Q: What does HISS give for a Si dangling bond (backed by three Si, a centre of the Pb family) with added CH3 near the interface of model 3 of the SiO₂/Si(001) interface (in the silicon, 0.9 Å away from interface 1) (remark: one site in one model; the site was built around H, so may be tight; a lower structure may be missing; its depth differs with its charge; not checked against measurements)?
A: The dissociation energy into the defect plus a free CH₃ radical (positive if bound), charge 0 conserved is 2.98 eV, the ΔEb (positive if bound) relative to a free CH₃ radical for EF = E_VBM(Si) is 2.90 eV, the passivation energy relative to a free CH₃ radical (positive for binding), mid-gap Fermi level in Si is 2.98 eV and the passivation energy relative to a free CH₃ radical (positive for binding), EF at the conduction-band edge of Si is 2.77 eV.